Simulation summary

HSE12 gives tetragonal Sr2Fe2OS2F2 in I4/mmm (remark: without LO-TO splitting) a highest Γ-point phonon frequency of 496 cm-1.
r²SCAN gives rhombohedral Y6MoO12 in R-3 (remark: doubtful) an electron effective mass m* of 6.25 m_0.
r²SCAN predicts that PtAgCu2 in P4mm (on the lattice of NiAgCu2) has a density of states N(E) averaged over approximately E_F ± 0.2 eV of 0.299 states/eV per atom, an average v_F of 9.065 10⁵ m/s, a Drude plasma energy ħω_p averaged over directions of 7.326 eV, an intraband plasma frequency ω_p (E ∥ ab) of 7.503 eV, a c-axis Drude plasma frequency of 6.960 eV and a direction-averaged resistivity scaling figure of merit (ρ_0λ) of 8.690 10⁻¹⁶ Ω m².
HSE06 gives LaPtSi3 in I4mm a calculated electronic band gap of 0.00 eV.
MS1 gives monoclinic SnGeSeTe in Pm a ΔE_f of -0.19 eV atom⁻¹.
HSEsol predicts that rhombohedral BaPd2Zn in R-3m has a density of states N(E) averaged over approximately E_F ± 0.2 eV of 0.330 states/eV per atom and an average v_F of 7.430 10⁵ m/s.
LDA gives Ti2HgCl4 in C2/m (at 1 GPa) a lowest optical phonon frequency at Γ (imaginary shown as negative) of 22.36 cm-1.
PBEsol predicts that orthorhombic NbW in Cmmm (pressure: 2.5 GPa) has a room-temperature resistivity of 4.2 μΩ·cm.
HSE06 gives orthorhombic Na2MgBrClI2 in Immm a calculated minimum vertical band gap of 4.337 eV.
PET-OMAD-S (machine-learned potential) gives tetragonal BaSn2S3 in I4/mmm a ΔE_f of -0.97 eV atom⁻¹.
mBEEF gives tetragonal TiNbRu in I4mm a ΔE_f of -0.48 eV atom⁻¹.
PBEsol predicts that orthorhombic Lu2Ni2Ga in Immm has a density of states N(E) averaged over approximately E_F ± 0.2 eV of 0.619 states/eV per atom, a Voigt–Reuss–Hill shear modulus of 45.11 GPa, a Young's modulus (Voigt–Reuss–Hill average) of 119.3 GPa, a ν_VRH of 0.322, a longitudinal wave speed c_L in a polycrystal of 4.033 km/s and a shear sound speed (polycrystalline) of 2.067 km/s.
r²SCAN+SOC gives tetragonal LaPdAsF in P4/nmm a calculated electronic band gap of 0.00 eV.
PBEsol predicts that Ca2CoO3 in Immm (remark: without LO-TO splitting) has a highest Γ-point phonon frequency of 768 cm-1.
LDA gives cubic TiAuGa in F-43m (-2.4% isotropic strain within the (001) plane) a calculated electronic band gap of 0.59 eV.
r²SCAN gives monoclinic Ti5Te in C2/m (with the lattice vectors of Zr5Te) (remark: without LO-TO splitting) a highest Γ-point phonon frequency of 216 cm-1.
r²SCAN gives cubic ZrPd3 in Pm-3m a ρ of 10.66 g/cm³, a nearest-neighbor distance averaged over all atoms of 2.827 Å, a unit-cell edge length a of 3.998 Å and an average Zr-site bond length (12 nearest neighbors) of 2.827 Å.
r²SCAN predicts that rhombohedral NiSiO3 in R-3 (-2.25% [0001] uniaxial strain) has a net spin moment of 0.40 μB/atom.
PET-OMat-S (machine-learned potential) predicts that tetragonal Hf2WAu in P4/mmm has a lowest optical phonon frequency at Γ (imaginary shown as negative) of 86.75 cm-1.
r²SCAN gives YSc2AlN4 in R3m a lowest optical phonon frequency at Γ (imaginary shown as negative) of 122.4 cm-1, a κ_l,avg (300 K) of 7.233 W/(m K), a κ_ph(300 K) perpendicular to the c axis of 7.309 W/(m K), a c-axis lattice thermal conductivity at 300 K of 7.082 W/(m K) and a mean κ_lat of the monoisotopic crystal at T = 300 K of 7.234 W/(m K).
B3PW91 gives monoclinic ZrSn3S6Se2 in C2/m a calculated electronic band gap of 1.51 eV.
PET-MAD-S 1.6 (machine-learned potential) predicts that cubic Ti3InB in Pm-3m has a lowest optical phonon frequency at Γ (imaginary shown as negative) of 157.1 cm-1.
optB86b-vdW predicts that HBr phase III in Cmc21 (at 1.5 GPa) has a lowest optical phonon frequency at Γ (imaginary shown as negative) of 59.83 cm-1.
HSE06 predicts that orthorhombic Mg6La4AgAu in Fmm2 has a ΔE_f of -0.24 eV atom⁻¹.
r²SCAN+D4 predicts that monoclinic RbLiZnS2 in C2/c (+4.5% isotropic strain within the (100) plane) has a ⟨ε_∞⟩ of 4.001 and an orientationally averaged refractive index in the long-wavelength limit of 2.000.
r²SCAN gives SrCuH4 in I4/mcm a V/N of 12.1 Å³/atom.
SCAN predicts that cubic AlTe in Fm-3m (+1.5% [001] uniaxial strain) has a density of states N(E) averaged over approximately E_F ± 0.2 eV of 0.421 states/eV per atom, an average v_F of 10.24 10⁵ m/s, an energy relative to the unstrained structure of 1.425 meV per atom and a uniaxial stress (tension positive) of 1.367 GPa.
BEEF-vdW predicts that hexagonal NiCN2 in P-6m2 has a net spin moment of 0.00 μB/atom.
PET-OMAD-S (machine-learned potential) gives monoclinic Pt6CdAg3 in Pm a lowest optical phonon frequency at Γ (imaginary shown as negative) of 34.32 cm-1.
PBEsol gives monoclinic CsRbBi2S4 in C2 a ΔE_f of -0.75 eV atom⁻¹.
PBEsol gives BaSrLaTaO6 in Cm a V/N of 15.4 Å³/atom.
SCAN predicts that cubic Ba2AuP in Fm-3m has a hole eff. mass (directional harmonic avg.) of 0.262 m_0.